## gaseous Rh(thd)(CO)2, name: dicarbonyl(2,2,6,6-tetramethyl-3,5-heptanedionato)rhodium
ωB97X-D3(BJ) results
net Hirshfeld charge on the Rh atom: 0.24 e
Hirshfeld charge on the 2,2,6,6-tetramethyl-3,5-heptanedionato ligand: -0.23 e
net charge on each carbonyl ligand from Hirshfeld population analysis: -0.01 e

## gaseous RhCl(CO), name: carbonylchlororhodium
ωB97X-D3(BJ) results
remark: a ground state's spin is unsure
net Hirshfeld charge on the Rh atom: 0.42 e
net Hirshfeld charge on the Cl atom: -0.40 e
Hirshfeld charge on the CO ligand: -0.03 e
net Hirshfeld spin population at the Rh site: 1.94
net Hirshfeld spin population at the Cl site: 0.04
Hirshfeld spin on the bound CO: 0.02

## gaseous RhOBr2, name: dibromooxorhodium
ωB97X-D3(BJ) results
net Hirshfeld charge on the Rh atom: 0.49 e
net Hirshfeld charge on the O atom: -0.19 e
Hirshfeld net atomic charge on each bromine: -0.15 e
net Hirshfeld spin population at the Rh site: 0.55
net Hirshfeld spin population at the O site: 0.43
Hirshfeld spin population ρ_spin of each Br: 0.01

## gaseous RhS⁻, triplet, anion of: rhodium monosulfide
ωB97X-D3(BJ) results
net Hirshfeld charge on the Rh atom: -0.35 e
net Hirshfeld charge on the S atom: -0.65 e
net Hirshfeld spin population at the Rh site: 1.51
net Hirshfeld spin population at the S site: 0.49

## gaseous RhCp(PF3), name: (cyclopentadienyl)(trifluorophosphine)rhodium
ωB97X-D3(BJ) results
remark: a ground state's spin is unsure
net Hirshfeld charge on the Rh atom: 0.17 e
Hirshfeld partial charge on the cyclopentadienyl (Cp) ligand: -0.07 e
net Hirshfeld charge of the PF3 fragment: -0.09 e

## gaseous Rh(OH)2⁻, triplet, anion of: dihydroxorhodium
ωB97X-D3(BJ) results
net Hirshfeld charge on the Rh atom: -0.11 e
Hirshfeld group charge of each hydroxido ligand: -0.44 e
net Hirshfeld spin population at the Rh site: 1.75
ρ_spin per OH ligand (Hirshfeld): 0.13

## gaseous RhCp(PF3)⁺, doublet, cation of: (cyclopentadienyl)(trifluorophosphine)rhodium
ωB97X-D3(BJ) results
net Hirshfeld charge on the Rh atom: 0.41 e
Hirshfeld partial charge on the cyclopentadienyl (Cp) ligand: 0.37 e
net Hirshfeld charge of the PF3 fragment: 0.21 e
net Hirshfeld spin population at the Rh site: 0.67
Hirshfeld ρ_spin(Cp): 0.28
Hirshfeld spin population on the trifluorophosphine ligand: 0.05

## gaseous RhCp(NH3)⁺, doublet, cation of: ammine(cyclopentadienyl)rhodium
ωB97X-D3(BJ) results
net Hirshfeld charge on the Rh atom: 0.45 e
Hirshfeld partial charge on the cyclopentadienyl (Cp) ligand: 0.25 e
Hirshfeld partial charge of the ammonia ligand: 0.30 e
net Hirshfeld spin population at the Rh site: 0.72
Hirshfeld ρ_spin(Cp): 0.25
Hirshfeld spin population on coordinated ammonia: 0.03